First-principles data

1. hexagonal Nb2Co12P7 (space group P-6): r²SCAN density 7.85 g/cm³, energy above competing phases -15 meV/atom, cohesive energy 5.04 eV/atom, states at Fermi level 0.37 per eV per atom
2. cubic Sr2YTaO6 (space group Fm-3m): r²SCANh net moment 0.00 μB per atom
3. Co2ZrGe (space group Fm-3m): r²SCAN energy of formation -0.42 eV per atom
4. monoclinic Fe2SnSe5 (space group P2_1/c): a learned potential, on slabs that it relaxed and DFT didn't mean surface energy of the equilibrium shape, from slabs that a learned potential relaxed and DFT didn't 0.46 J/m², share of the equilibrium shape on its main form of face, from slabs that a learned potential relaxed and DFT didn't 57 %, flatness of the equilibrium shape, from slabs that a learned potential relaxed and DFT didn't 2.53, elongation of the equilibrium shape, from slabs that a learned potential relaxed and DFT didn't 1.11, sphericity of the equilibrium shape, from slabs that a learned potential relaxed and DFT didn't 0.76
5. triclinic Ba15V32Sb2O83(SeO3)15 (space group P1): r²SCAN volume 14.2 Å³ per atom
6. orthorhombic LiMg3AlTe5 (space group C222): r²SCAN shear modulus 14 GPa, Young's modulus 37 GPa
7. chalcopyrite AgGaSe2 (space group I-42d): r²SCAN density 5.60 g/cm³, energy above competing phases -39 meV/atom, cohesive energy 3.23 eV/atom [observed: density 5.84 g/cm³ (chalcopyrite, X-ray), cohesive energy 3.651 eV per atom (mass spectrometry)]
8. tetragonal GdIrTe (space group P4/nmm): a learned potential, on a structure that the potential relaxed and DFT didn't volume by a learned potential, on a structure that it relaxed and DFT didn't 23.68 Å³ per atom, formation energy by a learned potential, on a structure that it relaxed and DFT didn't -0.726 eV per atom, energy above rivals by a learned potential, on a structure that it relaxed and DFT didn't 437 meV per atom
9. CsNi30Be16As2 (space group P4/mmm): r²SCAN (remark: the magnetic order is undecided) net moment 0.05 μB per atom
10. InGa2AlO6 (space group Pna21): G0W0 from r²SCAN calculated band gap by G0W0 4.98 eV
11. CdGeO3 ilmenite (space group R-3), (2-1-13) facet: r²SCAN surface energy 0.97 J/m²
12. double perovskite Ca2LuSbO6: r²SCAN shear modulus 88 GPa, Young's modulus 222 GPa
13. cubic Mn2FeGe (space group F-43m), (110) facet: r²SCAN adsorption energy of F by r2SCAN -1.55 eV
14. orthorhombic BaCu10MnSb4S13 (space group Fmm2): r²SCAN (remark: the magnetic order is undecided) largest atomic moment 4.06 μB, magnetisation 0.10 T, lead of parallel spins over the best other order 0.0 meV per magnetic atom
15. monoclinic ordered CoGe0.5Si0.5 (space group P2_1): r²SCAN energy of formation -0.22 eV per atom
16. cubic Nd2Ge2O7 (space group Fd-3m): r²SCAN+rVV10 (remark: 4f moments left out) net moment 0.00 μB per atom